Calculated properties

## NH$_4$GdP$_4$O$_{12}$ (C2/c, #15)
r²SCAN+SOC results
MAE per unit volume: 0.069 MJ/m³
MCA energy: 0.10 meV per magnetic atom

## NbVMoFe (F$\bar{4}$3m, #216)
r2SCAN results
spin-wave stiffness constant D: 4300 meV Å²
exchange stiffness: 24 pJ/m

## Sc$_{11}$Nb$_3$O$_{24}$ (P1, #1), Nb$_{Sc}$ center, 1a site, fractional coordinates 0.51, 0.51, 0.5, growth limit where the defect forms most readily
r²SCAN with HSE06 band edges results
remark: further charges may be stable
defect formation energy with E$_F$ halfway between the VBM and CBM: -2.71 eV

## Ag$_7$Au$_3$Sn (P3m1, #156)
r2SCAN results
principal EFG component V$_{zz}$ at the Au site: 11.3 ×10²¹ V/m²
quadrupole asymmetry parameter for gold: 0.85
Au NQCC (absolute value): 150 MHz
highest ν$_{NQR}$(Au): 83.7 MHz